At the SOGGA level, the (010) surface of Cd4HgS4Se (Cm) (4.2 Å film) (remark: doubtful: it includes the strain energy of another functional's geometry) shows a surface energy σ of 0.30 J m⁻².
At the DFT-PBEsol level, a (100) slab of tetragonal BaMn2Bi2 (I4/mmm, tetragonal) (thickness t = 6.8 Å) (remark: not the ground state) shows a surface energy σ of 0.65 J m⁻².